At the DFT-PBEsol level, polar orthorhombic (Pca21) HfO2 with Sc on 12.5% of the cation sites and compensating vacancies on 3.12% of the O sites ((111) film at +2% biaxial strain, one quasi-random Hf28Sc4O62 cell, uniform polarization reversal with the polar and spacer layers swapping roles) (remark: the same calculation in r2SCAN+rVV10 missed its lab check; real films switch at far lower fields) shows an intrinsic switching field from the maximum slope of the energy path, forward of 7.7 MV/cm and a backward intrinsic coercive field (maximum-slope estimate from the switching path) of 10.3 MV/cm.
At the DFT (LDA) level, wurtzite Al0.75Sc0.25N with Si on 6.25% of the cation sites and compensating vacancies on 2.08% of the cation sites ((0001) film at -3% biaxial strain, one quasi-random Al32Sc12Si3N48 cell, uniform polarization reversal through the layered hexagonal structure) (remark: the same calculation in r2SCAN+rVV10 missed its lab check; real films switch at far lower fields) shows an intrinsic switching field from the maximum slope of the energy path, forward of 37.3 MV/cm and a backward intrinsic coercive field (maximum-slope estimate from the switching path) of 37.9 MV/cm.